Relaxed structures from a DFT study of an extra S atom in amorphous Ta36Si14N50

They can include metastable forms, forms that only their symmetry keeps from distorting, and reference structures, such as a clean host or a free molecule. Many lattices were held, and may come from another functional. Learned potentials proposed many of the starting structures, and made any amorphous part.

A cell of the glass with one added S atom (56 N, 1 S, 16 Si and 40 Ta atoms), relaxed in r2SCAN:
113
Lattice="11.0577 0.0484 -0.0249 0.0486 11.1863 -0.1734 -0.0242 -0.1724 11.2624" pbc="T T T"
Si 7.703 10.691 0.008
N 10.238 1.597 0.132
N 4.209 6.019 0.056
N 8 6.116 0.134
N 1.952 1.308 0.282
Ta 10.318 10.554 0.285
Ta 6.003 1.587 0.408
N 1.8 4.092 0.401
Ta 9.789 7.438 0.359
N 3.795 8.731 0.455
N 7.304 3.147 0.828
N 1.26 9.772 0.815
Si 2.591 2.728 1.121
Si 8.042 4.688 1.119
N 4.343 2.731 1.181
Ta 5.363 10.119 1.153
N 9.664 4.043 1.459
N 6.322 8.24 1.53
Ta 4.67 7.163 1.626
Ta 8.931 1.907 1.867
N 10.01 9.096 1.879
N 3.531 10.93 1.87
Ta 5.323 4.181 2.228
N 10.145 6.607 2.223
Ta 2.663 8.906 2.214
Ta 7.928 9.206 2.221
Ta 1.493 0.297 2.45
N 7.09 5.238 2.479
Si 6.825 0.521 2.673
Si 10.373 5.019 2.691
Si 10.261 10.76 2.737
N 2.393 2.161 2.766
N 4.108 5.547 2.779
N 1.402 7.587 2.916
Ta 4.425 1.283 3.03
Si 10.811 7.975 2.99
N 10.654 1.718 3.056
S 1.242 4.543 3.507
N 7.963 7.997 3.787
N 8.11 2.546 3.912
Ta 2.845 6.599 3.93
N 5.163 3.311 3.959
Ta 7.803 6.079 4.076
N 9.544 4.989 4.168
Si 4.123 8.78 4.282
Ta 0.973 2.242 4.388
N 1.868 0.39 4.546
N 10.48 8.642 4.545
Ta 9.236 0.969 4.667
Si 8.87 3.675 5.026
N 4.575 0.862 5.08
Ta 0.446 10.351 5.139
Ta 6.434 1.986 5.203
N 6.255 5.652 5.224
N 7.331 0.03 5.288
Si 4.971 4.415 5.269
Ta 8.456 9.361 5.314
N 3.731 5.499 5.584
N 1.397 6.526 5.599
N 10.232 2.725 5.683
Ta 5.527 10.459 5.858
N 6.586 8.616 5.952
Ta 0.523 4.472 6.074
Ta 5.218 7.199 6.134
N 9.74 10.963 6.111
N 1.858 2.724 6.244
Ta 10.93 7.734 6.299
Ta 2.717 0.873 6.405
N 5.362 3.385 6.585
Si 2.64 6.14 6.724
Ta 7.27 4.485 6.82
N 1.323 10.85 7.026
N 7.848 2.551 7.065
Si 9.503 5.69 7.1
N 9.178 8.439 7.051
N 4.019 10.503 7.162
Ta 7.969 0.563 7.353
N 3.541 7.369 7.496
Ta 2.575 9.165 7.486
N 1.749 5.071 7.661
Ta 9.793 3.064 7.878
Ta 7.365 8.748 7.926
Ta 10.496 10.182 7.898
N 6.491 10.603 7.935
N 0.667 8.169 8.09
N 3.568 1.777 8.173
Ta 1.989 3.175 8.289
Si 6.292 6.424 8.413
Ta 5.108 3.373 8.609
N 9.422 0.829 8.67
Ta 0.322 5.943 8.94
Ta 4.876 0.415 8.956
N 6.529 4.755 9.001
N 0.515 2.322 9.302
N 5.705 7.85 9.309
N 3.48 4.107 9.426
Ta 8.54 5.387 9.399
N 2.874 9.277 9.393
N 6.123 1.913 9.535
N 8.931 3.457 9.847
Si 9.079 8.953 9.835
N 0.557 10.613 9.795
Ta 3.863 7.523 10.036
N 1.988 6.551 10.138
Ta 0.95 8.529 10.063
Ta 8.362 1.643 10.317
Si 0.57 1.051 10.441
N 10.407 5.615 10.621
Si 2.761 5.041 10.709
N 4.7 -0.074 10.838
Ta 10.838 3.726 10.771
Ta 7.106 7.724 10.864
Ta 2.803 10.437 11.045

A cell of the glass after its guest was taken out (56 N, 16 Si and 40 Ta atoms), relaxed in r2SCAN:
112
Lattice="11.0577 0.0484 -0.0249 0.0486 11.1863 -0.1734 -0.0242 -0.1724 11.2624" pbc="T T T"
N 4.198 6.075 0.018
Si 7.698 10.655 -0.021
N 10.071 1.515 0.09
N 7.993 6.152 0.184
N 1.843 1.353 0.325
Ta 10.339 10.452 0.257
N 1.774 4.163 0.392
Ta 9.778 7.369 0.446
Ta 6.055 1.636 0.516
N 3.811 8.78 0.453
N 1.293 9.749 0.781
Si 2.547 2.796 1.122
N 7.107 3.362 1.057
N 4.281 2.774 1.171
Ta 5.344 10.185 1.189
Si 8.047 4.799 1.262
N 9.62 4.017 1.484
Ta 4.698 7.161 1.593
N 6.328 8.296 1.561
Ta 8.848 2.006 1.766
N 10.061 8.973 1.88
N 3.502 11.002 1.881
Ta 5.438 4.092 2.227
Ta 2.67 8.934 2.201
N 10.245 6.427 2.276
Ta 7.966 9.236 2.257
Ta 1.477 0.36 2.451
N 7.157 5.356 2.637
Si 6.841 0.535 2.727
Si 10.32 10.643 2.704
N 2.296 2.336 2.777
Si 10.619 4.779 2.806
N 4.161 5.569 2.759
N 1.472 7.529 2.853
Ta 4.457 1.388 2.993
N 10.513 1.643 3.001
Si 10.866 7.841 2.989
N 7.988 7.985 3.784
N 8.083 2.553 3.941
Ta 2.91 6.58 3.899
N 5.196 3.308 3.993
Ta 7.925 6.077 4.204
Ta 0.873 2.394 4.282
N 9.72 4.933 4.313
Si 4.041 8.818 4.335
N 1.796 0.503 4.524
Ta 9.119 0.846 4.533
N 10.543 8.591 4.51
N 4.533 0.855 5.103
Si 8.894 3.617 5.067
Ta 0.515 10.298 5.082
Ta 6.414 1.976 5.239
N 7.265 -0.041 5.268
Si 4.996 4.424 5.283
N 6.29 5.646 5.267
Ta 8.458 9.309 5.313
N 1.357 6.37 5.461
N 3.754 5.508 5.578
N 10.216 2.612 5.699
Ta 5.484 10.443 5.872
Ta 0.444 4.431 6.041
N 6.576 8.598 5.969
N 9.765 10.894 5.997
N 1.83 2.763 6.198
Ta 5.238 7.171 6.193
Ta 2.692 0.936 6.327
Ta 10.969 7.699 6.258
N 5.349 3.39 6.615
Si 2.598 6.111 6.67
Ta 7.268 4.466 6.866
N 9.219 8.385 7.027
N 1.336 10.868 6.98
N 7.798 2.509 7.129
Si 9.453 5.721 7.129
N 4.041 10.563 7.246
Ta 8.023 0.51 7.254
N 3.501 7.357 7.438
Ta 2.603 9.188 7.376
N 1.706 5.076 7.646
Ta 9.797 3.072 7.841
Ta 10.53 10.145 7.849
Ta 7.393 8.771 7.941
N 6.535 10.632 7.95
N 0.726 8.165 8.028
N 3.569 1.797 8.205
Ta 1.984 3.18 8.274
Si 6.303 6.437 8.449
N 9.489 0.79 8.605
Ta 5.091 3.378 8.641
Ta 0.307 5.96 8.929
Ta 4.911 0.443 8.996
N 6.53 4.766 9.029
N 0.504 2.354 9.329
N 5.727 7.9 9.307
N 3.461 4.141 9.416
Ta 8.536 5.39 9.449
N 2.858 9.295 9.357
N 6.161 1.974 9.634
Si 9.168 8.79 9.793
N 0.587 10.627 9.787
N 8.938 3.422 9.859
Ta 8.293 1.617 10.018
Ta 3.872 7.586 10.019
Ta 0.942 8.521 10.017
N 1.98 6.585 10.118
Si 0.475 1.058 10.445
N 10.396 5.603 10.627
Si 2.753 5.091 10.69
Ta 10.857 3.759 10.812
N 4.661 -0.016 10.874
Ta 7.084 7.774 10.902
Ta 2.749 10.496 10.996

A cell of the glass with one added S atom (56 N, 1 S, 16 Si and 40 Ta atoms), relaxed in r2SCAN:
113
Lattice="11.0577 0.0484 -0.0249 0.0486 11.1863 -0.1734 -0.0242 -0.1724 11.2624" pbc="T T T"
N 10.161 1.53 0.141
N 4.095 6.02 0.088
N 8.031 6.045 0.24
Ta 10.156 10.389 0.258
Si 7.659 11.008 0.258
N 1.857 1.291 0.387
Ta 5.91 1.742 0.369
N 1.763 4.092 0.407
N 3.723 8.767 0.479
Ta 9.769 7.262 0.556
N 1.2 9.779 0.815
N 7.029 3.349 1.016
Si 2.549 2.751 1.136
Ta 5.248 10.209 1.082
N 4.301 2.8 1.256
Si 8.014 4.715 1.306
Ta 4.636 7.192 1.537
N 6.262 8.36 1.498
N 9.617 3.978 1.591
Ta 8.872 1.868 1.875
N 9.976 8.971 1.923
N 3.506 10.914 1.982
Ta 2.543 8.901 2.236
Ta 7.877 9.27 2.225
Ta 5.387 4.199 2.289
Ta 1.458 0.36 2.453
Si 6.749 0.563 2.719
N 7.124 5.317 2.671
N 9.83 6.43 2.7
N 1.271 7.452 2.74
Si 10.291 10.661 2.731
N 2.34 2.29 2.789
N 4.163 5.662 2.807
Si 10.295 4.806 3.033
Ta 4.349 1.346 3.065
N 10.651 1.649 3.052
Si 10.72 7.851 3.081
N 0.718 4.425 3.845
N 7.928 8.079 3.796
N 8.087 2.572 3.887
Ta 2.722 6.556 3.856
N 5.178 3.359 4.009
Ta 8.013 6.156 4.17
Ta 0.927 2.446 4.342
N 1.818 0.532 4.52
Ta 9.221 0.98 4.579
N 10.501 8.662 4.559
Si 3.464 8.95 4.641
Si 8.886 3.791 4.883
N 4.577 0.931 5.104
Ta 0.592 10.3 5.102
N 7.333 0.084 5.215
Ta 6.463 2.071 5.212
N 6.287 5.74 5.228
Si 5.017 4.52 5.272
Ta 8.481 9.424 5.281
N 10.207 2.838 5.613
N 3.757 5.595 5.561
N 1.4 6.507 5.591
N 6.584 8.733 5.79
Ta 5.498 10.503 5.849
N 9.841 11.016 6.026
Ta 0.515 4.561 6.082
Ta 5.172 7.32 6.064
N 1.827 2.74 6.233
Ta 10.936 7.732 6.293
Ta 2.724 0.863 6.364
N 5.339 3.488 6.622
Si 2.662 6.144 6.748
Ta 7.256 4.581 6.871
N 7.864 2.635 7.039
Si 9.457 5.745 7.009
N 9.233 8.615 7.095
N 1.317 10.926 7.053
Ta 8.071 0.648 7.223
Ta 2.569 9.119 7.231
N 4.041 10.545 7.227
N 6.285 7.014 7.644
N 3.58 7.336 7.568
N 1.76 5.081 7.689
N 6.552 10.748 7.684
Ta 9.806 3.282 7.807
Ta 7.298 8.77 7.797
Ta 10.642 10.2 7.855
N 0.821 8.183 8.008
N 3.579 1.773 8.194
Ta 1.963 3.153 8.288
Ta 5.084 3.331 8.616
N 9.293 0.45 8.795
Ta 0.243 5.965 8.922
Ta 4.856 0.379 8.985
N 6.588 4.673 8.975
Si 5.974 6.32 9.209
N 2.786 9.28 9.35
N 0.52 2.284 9.351
N 3.459 4.067 9.454
Ta 8.553 5.378 9.483
Si 9.389 8.195 9.503
N 6.204 1.859 9.568
S 5.699 9.15 9.684
N 8.992 3.399 9.835
N 0.498 10.573 9.816
Ta 3.804 7.481 9.935
Ta 0.879 8.481 10.047
N 1.943 6.545 10.126
Ta 8.395 1.547 10.162
Si 0.518 1.009 10.499
Si 2.698 5.031 10.707
N 10.438 5.553 10.704
N 4.454 0.218 10.939
Ta 10.812 3.672 10.851
Ta 7.345 7.796 10.953
Ta 2.743 10.383 10.99

A cell of the glass after its guest was taken out (56 N, 16 Si and 40 Ta atoms), relaxed in r2SCAN:
112
Lattice="11.0577 0.0484 -0.0249 0.0486 11.1863 -0.1734 -0.0242 -0.1724 11.2624" pbc="T T T"
Si 7.613 10.73 -0.001
N 10.133 1.505 0.135
N 4.119 6.007 0.102
N 8.021 6.061 0.225
Ta 10.217 10.352 0.241
N 1.875 1.281 0.331
N 1.733 4.097 0.41
Ta 6.029 1.656 0.481
Ta 9.744 7.281 0.545
N 3.788 8.732 0.469
N 1.25 9.734 0.789
Si 2.539 2.743 1.102
N 7.104 3.337 1.078
Ta 5.323 10.166 1.141
N 4.265 2.782 1.154
Si 8.027 4.763 1.321
N 9.632 4.013 1.598
Ta 4.668 7.12 1.589
N 6.291 8.328 1.571
Ta 8.839 1.948 1.827
N 10.012 8.957 1.908
N 3.509 10.919 1.932
Ta 5.423 4.082 2.22
Ta 2.592 8.872 2.209
Ta 7.918 9.289 2.279
Ta 1.499 0.346 2.442
Si 6.792 0.556 2.721
N 7.108 5.361 2.674
N 9.842 6.443 2.711
N 1.288 7.438 2.72
Si 10.317 10.695 2.708
N 2.312 2.283 2.756
N 4.15 5.589 2.816
Ta 4.428 1.393 3.004
N 10.604 1.597 3.041
Si 10.312 4.824 3.043
Si 10.739 7.861 3.078
N 0.759 4.449 3.832
Ta 2.654 6.412 3.799
N 7.928 8.061 3.824
N 8.075 2.562 3.887
N 5.186 3.356 4.003
Ta 8.008 6.133 4.169
Ta 0.905 2.431 4.319
N 1.796 0.54 4.51
Ta 9.163 0.931 4.562
N 10.513 8.665 4.557
Si 3.375 8.968 4.658
Si 8.884 3.768 4.873
N 4.534 0.908 5.09
Ta 0.59 10.297 5.097
Ta 6.419 2.051 5.222
N 7.295 0.077 5.274
Si 5.018 4.527 5.264
N 6.286 5.76 5.316
Ta 8.443 9.413 5.305
N 3.742 5.606 5.538
N 10.207 2.824 5.598
N 1.371 6.489 5.577
N 6.521 8.768 5.786
Ta 5.465 10.527 5.872
N 9.81 11.005 6.019
Ta 0.503 4.552 6.076
Ta 5.16 7.344 6.085
N 1.813 2.744 6.214
Ta 10.925 7.739 6.293
Ta 2.716 0.882 6.35
N 5.342 3.48 6.611
Si 2.638 6.158 6.723
Ta 7.281 4.525 6.875
Si 9.457 5.732 7.03
N 1.303 10.945 7.047
N 7.87 2.603 7.053
N 9.218 8.566 7.079
Ta 2.57 9.149 7.215
Ta 8.045 0.617 7.277
N 4.037 10.585 7.266
N 3.541 7.339 7.56
N 1.745 5.091 7.674
N 6.157 7.221 7.733
Ta 9.811 3.25 7.817
Ta 7.327 8.821 7.865
Ta 10.632 10.196 7.85
N 6.534 10.694 7.883
N 0.838 8.19 8.006
N 3.562 1.818 8.185
Ta 1.95 3.173 8.282
Ta 5.075 3.398 8.621
N 9.327 0.471 8.799
N 6.541 4.789 8.942
Ta 0.239 5.97 8.923
Ta 4.875 0.456 8.99
N 0.496 2.304 9.341
Si 6.001 6.457 9.259
N 2.888 9.284 9.347
N 3.434 4.105 9.45
Ta 8.543 5.39 9.476
Si 9.399 8.267 9.53
N 6.139 1.974 9.582
N 8.958 3.411 9.843
N 0.537 10.579 9.805
Ta 3.755 7.479 9.941
Ta 0.918 8.494 10.037
Ta 8.343 1.557 10.155
N 1.954 6.554 10.165
Si 0.503 1.013 10.478
Si 2.709 5.022 10.738
N 10.432 5.565 10.699
Ta 10.804 3.695 10.838
N 4.63 0.026 10.873
Ta 7.35 7.902 10.987
Ta 2.793 10.391 10.998

A cell of the glass after its guest was taken out (56 N, 16 Si and 40 Ta atoms), relaxed in r2SCAN:
112
Lattice="11.0577 0.0484 -0.0249 0.0486 11.1863 -0.1734 -0.0242 -0.1724 11.2624" pbc="T T T"
N 4.193 6.088 -0.019
Si 7.695 10.635 -0.025
N 10.11 1.529 0.123
N 7.992 6.085 0.152
N 1.871 1.317 0.321
Ta 10.307 10.453 0.289
N 1.783 4.144 0.394
N 3.765 8.752 0.427
Ta 6.036 1.609 0.501
Ta 9.742 7.382 0.463
N 1.261 9.73 0.803
N 7.128 3.311 1.043
Si 2.552 2.766 1.109
Ta 5.298 10.155 1.147
N 4.285 2.767 1.151
Si 8.04 4.759 1.255
N 6.262 8.258 1.513
N 9.641 4.025 1.559
Ta 4.625 7.125 1.569
Ta 8.845 1.944 1.825
N 10 8.963 1.902
N 3.509 10.929 1.921
Ta 5.431 4.08 2.219
Ta 2.607 8.867 2.218
Ta 7.895 9.204 2.236
Ta 1.492 0.329 2.462
N 7.121 5.347 2.61
Si 6.806 0.491 2.704
N 9.847 6.448 2.664
Si 10.296 10.699 2.737
N 2.315 2.276 2.758
N 4.143 5.574 2.775
N 1.311 7.45 2.773
Ta 4.436 1.373 2.989
Si 10.307 4.832 3.008
N 10.587 1.584 3.057
Si 10.745 7.854 3.062
N 0.71 4.409 3.83
N 7.882 8.062 3.839
N 8.075 2.54 3.87
Ta 2.739 6.489 3.854
N 5.181 3.322 3.985
Ta 7.998 6.114 4.119
Ta 0.908 2.421 4.322
N 1.796 0.502 4.522
Ta 9.155 0.926 4.587
N 10.493 8.64 4.557
Si 3.588 8.893 4.613
Si 8.889 3.746 4.855
N 4.543 0.857 5.088
Ta 0.564 10.284 5.107
Ta 6.418 2.005 5.209
N 6.278 5.728 5.223
N 7.286 0.019 5.285
Si 5.002 4.472 5.261
Ta 8.437 9.377 5.335
N 10.201 2.787 5.592
N 3.731 5.523 5.568
N 1.401 6.501 5.59
Ta 5.442 10.479 5.885
N 6.536 8.666 5.972
N 9.794 10.97 6.028
Ta 0.525 4.523 6.058
N 1.805 2.722 6.218
Ta 5.231 7.214 6.153
Ta 10.912 7.723 6.299
Ta 2.702 0.874 6.355
N 5.365 3.42 6.586
Si 2.656 6.134 6.738
Ta 7.291 4.492 6.785
Si 9.498 5.681 7.001
N 7.846 2.557 7.052
N 9.186 8.47 7.056
N 1.296 10.932 7.058
Ta 2.533 9.144 7.182
Ta 8.012 0.565 7.295
N 4.027 10.531 7.284
N 3.551 7.333 7.583
N 1.753 5.063 7.668
Ta 9.778 3.137 7.834
Ta 10.583 10.203 7.855
N 0.757 8.198 8.04
Ta 7.362 8.795 7.954
N 6.538 10.676 7.965
N 3.574 1.805 8.175
Ta 1.983 3.166 8.285
Si 6.315 6.468 8.403
Ta 5.116 3.387 8.614
N 9.457 0.774 8.663
N 6.541 4.791 8.936
Ta 0.274 5.942 8.904
Ta 4.874 0.438 8.988
N 0.509 2.351 9.344
N 2.82 9.292 9.333
N 3.478 4.121 9.416
Ta 8.561 5.399 9.388
N 5.716 7.848 9.355
N 6.15 1.969 9.606
Si 9.21 8.712 9.766
N 0.561 10.612 9.817
N 8.94 3.431 9.854
Ta 3.775 7.593 9.883
Ta 8.325 1.622 10.11
N 1.952 6.567 10.108
Ta 0.904 8.501 10.053
Si 0.493 1.05 10.463
Si 2.751 5.076 10.68
N 10.411 5.608 10.659
Ta 10.857 3.756 10.825
N 4.653 -0.04 10.862
Ta 7.143 7.714 10.891
Ta 2.745 10.427 10.992

A cell of the glass with one added S atom (56 N, 1 S, 16 Si and 40 Ta atoms), relaxed in r2SCAN:
113
Lattice="10.7636 0.2143 0.0063 0.2083 11.085 0.1058 0.0055 0.1071 11.3319" pbc="T T T"
N 4.597 3.729 0.091
N 2.942 5.891 0.093
Ta 1.308 4.792 0.226
N 0.533 8.45 0.165
N 0.165 1.28 0.267
Si 8.107 5.719 0.321
Ta 2.175 1.783 0.449
N 5.516 0.988 0.491
Ta 4.489 7.167 0.469
N 2.492 10.628 0.635
Ta 9.244 8.214 0.914
Ta 0.489 10.345 1.002
N 9.166 10.343 0.983
Si 8.215 2.345 1.579
N 1.275 3.299 1.628
Si 4.624 4.184 1.719
Si 10.014 5.849 1.699
N 5.286 5.776 1.786
Ta 6.259 8.993 1.79
N 3.087 7.96 1.972
N 3.377 1.571 2.05
N 4.63 10.16 2.062
Ta 1.016 7.503 2.16
Si 2.918 9.729 2.19
Ta 10.569 2.164 2.428
Ta 5.441 0.8 2.474
N 5.486 2.996 2.692
Ta 7.075 6.348 2.657
N 8.048 8.314 2.661
N 3.348 4.637 2.882
Ta 8.88 11.088 2.875
Si 7.095 3.587 3.136
Ta 1.255 4.61 3.259
Ta 3.945 6.617 3.261
Si 2.475 1.105 3.45
Si 9.07 4.725 3.572
N 5.72 7.823 3.779
Ta 9.62 7.836 3.911
Ta 0.928 10.289 3.869
N 7.081 0.554 4.106
N 10.178 0.973 4.087
N 10.299 3.657 4.118
N 2.078 2.702 4.202
Ta 4.083 3.233 4.298
N 8.586 6.127 4.44
Ta 7.129 9.402 4.398
N 4.288 1.174 4.477
S 5.949 5.052 4.505
N 9.351 9.77 4.495
Ta 8.649 2.091 4.868
Ta 1.537 7.231 5.054
N 1.564 5.151 5.244
N 3.615 7.029 5.249
Si 5.049 7.975 5.468
N 1.863 9.423 5.505
N 5.238 9.75 5.552
Ta 0.952 3.195 5.766
Ta 6.113 0.581 5.92
N 10.482 7.685 5.925
Ta 3.406 10.889 5.87
N 4.127 3.949 6.091
N 7.065 2.391 6.404
N 1.851 1.252 6.508
N 10.039 2.271 6.537
Ta 8.803 6.272 6.456
Ta 9.328 9.461 6.485
N 7.324 5.025 6.911
Ta 2.875 5.534 6.866
N 5.386 7.489 7.142
N 8.11 11.035 7.106
Ta 5.699 3.71 7.247
Ta 6.796 9.139 7.154
Si 0.338 0.912 7.284
N 4.395 0.923 7.299
N 10.135 5.008 7.25
Si 1.591 9.286 7.262
Ta 8.566 3.468 7.537
N 1.992 3.694 7.509
N 10.908 10.551 7.492
N 3.226 9.674 7.585
Ta 0.435 6.693 7.901
Ta 2.889 1.983 8.311
Ta 6.474 6.271 8.26
Si 7.978 1.042 8.367
Si 8.605 7.817 8.505
N 2.897 6.533 8.625
Si 5.441 10.903 8.564
N 1.104 8.509 8.738
Ta 4.349 8.542 8.739
N 0.802 1.48 8.847
N 4.401 3.325 8.754
Ta 0.564 4.095 8.875
N 6.945 3.848 9.096
N 6.456 0.843 9.237
N 9.619 3.348 9.593
Ta 10.379 9.739 9.614
N 9.093 0.511 9.674
Ta 4.003 5.148 9.774
N 0.517 5.88 9.853
Si 10.291 1.744 10.023
N 5.445 6.577 10.037
N 3.56 1.296 10.165
N 8.92 8.576 10.161
Ta 5.514 2.519 10.332
N 1.979 3.477 10.292
Ta 1.849 7.461 10.339
Si 8.131 3.865 10.373
Ta 6.979 7.942 10.543
N 3.569 8.722 10.571
N 6.346 9.819 11.13
Ta 4.376 10.665 11.139
Ta 7.364 0.289 11.278
N 7.544 2.525 11.268

A cell of the glass after its guest was taken out (56 N, 16 Si and 40 Ta atoms), relaxed in r2SCAN:
112
Lattice="10.7636 0.2143 0.0063 0.2083 11.085 0.1058 0.0055 0.1071 11.3319" pbc="T T T"
N 0.61 8.528 0.095
N 0.246 1.373 0.198
N 4.41 3.675 0.239
Ta 0.847 4.967 0.293
Si 8.294 5.607 0.318
N 2.453 6.108 0.361
N 5.463 1.022 0.46
Ta 2.268 1.947 0.525
Ta 4.462 7.095 0.469
N 2.627 10.749 0.707
N 9.255 10.375 0.759
Ta 9.305 8.27 0.908
Ta 0.619 10.427 0.945
Si 8.109 2.258 1.607
N 1.254 3.419 1.59
Ta 6.299 8.976 1.599
Si 4.58 4.232 1.848
N 5.271 5.804 1.85
Si 9.925 5.968 1.997
Ta 1.183 7.527 1.995
N 3.274 8.081 2.059
N 4.763 10.237 2.175
N 3.362 1.702 2.263
Ta 10.598 2.185 2.255
Si 3.025 9.836 2.253
Ta 5.415 0.901 2.517
Ta 7.235 6.409 2.575
N 8.086 8.645 2.602
Ta 8.835 10.817 2.743
N 5.504 3.145 2.871
N 3.313 4.685 2.992
Si 7.158 3.832 3.083
Ta 1.206 4.68 3.29
Ta 3.904 6.657 3.305
Si 2.137 1.256 3.425
N 10.221 3.59 3.753
Ta 9.734 7.823 3.848
Ta 0.868 10.319 3.782
N 9.913 0.927 3.888
N 5.782 7.605 3.874
N 7.074 11.213 4.016
Si 9.169 5.04 4.122
Ta 3.94 3.079 4.325
N 1.943 2.807 4.373
N 8.205 6.544 4.498
Ta 7.117 9.143 4.459
N 9.278 9.7 4.541
N 4.463 1.121 4.568
Ta 8.886 2.38 4.778
Ta 1.613 7.451 5.016
N 3.592 7.248 5.164
N 1.833 9.506 5.44
Si 5.095 7.861 5.569
Ta 0.413 3.786 5.725
N 5.344 9.608 5.67
Ta 6.201 0.432 5.828
N 4.482 4.143 5.806
N 1.626 5.514 5.78
Ta 3.447 10.839 5.811
N 10.412 7.658 5.902
N 7.181 2.343 6.092
N 10.1 2.238 6.472
Ta 9.395 9.504 6.453
N 2.005 0.89 6.63
Ta 8.764 6.338 6.55
N 7.235 4.97 6.72
Ta 5.876 3.579 7.141
Si 0.409 0.907 7.237
N 4.557 0.873 7.239
Ta 3.153 4.974 7.242
N 5.415 7.298 7.197
Ta 6.868 8.99 7.22
Si 1.59 9.185 7.23
N 8.113 10.932 7.192
N 1.916 3.399 7.33
N 10.155 4.982 7.326
Ta 8.585 3.467 7.495
N 3.258 9.473 7.545
N 10.931 10.539 7.533
Ta 0.705 6.508 7.585
Ta 2.978 1.867 8.192
Si 7.978 1.048 8.34
Ta 6.573 6.096 8.375
N 4.278 3.475 8.605
N 2.811 6.562 8.584
N 0.86 8.362 8.647
Si 5.504 10.858 8.551
Ta 4.435 8.459 8.713
N 0.814 1.556 8.803
Ta 0.604 3.902 8.811
N 6.906 3.914 9.1
N 6.43 0.916 9.217
Si 9.165 6.853 9.169
N 9.071 0.513 9.637
N 9.588 3.276 9.563
N 10.842 6.096 9.724
Ta 10.413 9.77 9.733
Si 10.311 1.711 9.985
Ta 3.623 5.1 10.011
N 8.983 8.456 10.024
N 3.513 1.407 10.127
N 5.4 6.512 10.067
Ta 1.971 7.553 10.159
Ta 5.363 2.602 10.288
N 1.925 3.789 10.331
Si 8.13 3.806 10.35
N 3.541 8.755 10.544
Ta 7.018 7.814 10.585
N 6.352 9.83 11.007
Ta 4.406 10.739 11.05
Ta 7.351 0.311 11.192
N 7.471 2.529 11.286

A cell of the glass after its guest was taken out (56 N, 16 Si and 40 Ta atoms), relaxed in r2SCAN:
112
Lattice="10.7636 0.2143 0.0063 0.2083 11.085 0.1058 0.0055 0.1071 11.3319" pbc="T T T"
N 0.604 8.479 0.131
N 0.212 1.34 0.226
N 4.529 3.708 0.225
Ta 1.037 4.901 0.281
Si 8.292 5.655 0.293
N 2.652 6.006 0.357
Ta 4.454 7.129 0.44
N 5.485 1.022 0.468
Ta 2.251 1.856 0.496
N 2.596 10.721 0.69
N 9.244 10.379 0.793
Ta 9.267 8.247 0.906
Ta 0.582 10.386 0.958
Si 8.107 2.246 1.602
N 1.249 3.33 1.631
Ta 6.269 8.966 1.656
Si 4.608 4.246 1.843
N 5.275 5.826 1.882
Si 9.969 5.96 1.939
Ta 1.135 7.565 2.083
N 3.221 8.08 2.062
N 3.341 1.676 2.241
N 4.732 10.239 2.15
Ta 10.577 2.166 2.285
Si 2.996 9.837 2.252
Ta 5.406 0.901 2.503
Ta 7.218 6.39 2.57
N 8.088 8.645 2.615
Ta 8.827 10.814 2.764
N 5.501 3.141 2.876
N 3.314 4.672 2.975
Si 7.167 3.806 3.061
Ta 1.225 4.644 3.266
Ta 3.888 6.662 3.273
Si 2.16 1.258 3.466
N 10.23 3.577 3.798
N 5.768 7.667 3.803
Ta 0.859 10.322 3.799
N 9.89 0.923 3.909
Ta 9.707 7.812 3.878
N 7.065 11.23 4.02
Si 9.155 5.011 4.052
Ta 3.949 3.103 4.332
N 1.958 2.824 4.399
N 8.154 6.506 4.457
Ta 7.122 9.17 4.451
N 4.425 1.135 4.563
N 9.312 9.693 4.562
Ta 8.879 2.361 4.821
Ta 1.61 7.44 5.045
N 3.598 7.239 5.141
N 1.824 9.499 5.446
Si 5.085 7.897 5.526
N 5.301 9.644 5.633
Ta 6.179 0.446 5.831
Ta 0.416 3.815 5.755
N 4.505 4.154 5.809
Ta 3.422 10.858 5.801
N 1.631 5.525 5.852
N 10.421 7.642 5.894
N 7.181 2.342 6.079
Ta 8.783 6.219 6.417
N 10.118 2.255 6.488
Ta 9.327 9.471 6.521
N 2.001 0.91 6.646
N 7.222 4.941 6.719
Ta 5.874 3.541 7.166
Ta 3.193 4.972 7.242
N 5.394 7.33 7.172
Ta 6.805 9.012 7.209
Si 1.558 9.2 7.235
N 8.078 10.965 7.161
Si 0.407 0.905 7.254
N 4.551 0.897 7.252
N 1.923 3.422 7.375
N 10.155 4.989 7.374
Ta 8.589 3.456 7.519
N 3.224 9.505 7.545
N 10.906 10.54 7.514
Ta 0.672 6.508 7.653
Ta 2.968 1.866 8.231
Si 7.977 1.041 8.35
Ta 6.536 6.109 8.312
N 4.297 3.444 8.62
N 2.887 6.575 8.556
Si 8.607 7.625 8.557
Si 5.485 10.867 8.565
N 0.911 8.379 8.666
Ta 4.338 8.456 8.695
N 0.822 1.512 8.831
Ta 0.653 3.935 8.881
N 6.945 3.92 9.088
N 6.439 0.899 9.224
N 9.077 0.508 9.641
N 9.618 3.293 9.579
Ta 10.401 9.75 9.719
N 0.521 5.827 9.756
Si 10.308 1.711 9.995
Ta 3.756 5.111 9.993
N 5.439 6.471 10.069
N 8.937 8.543 10.109
N 3.549 1.377 10.156
Ta 1.915 7.429 10.159
Ta 5.4 2.59 10.297
N 1.99 3.618 10.39
Si 8.152 3.83 10.354
Ta 6.993 7.83 10.595
N 3.558 8.721 10.553
N 6.34 9.821 11.036
Ta 4.408 10.693 11.075
Ta 7.352 0.292 11.2
N 7.506 2.526 11.273
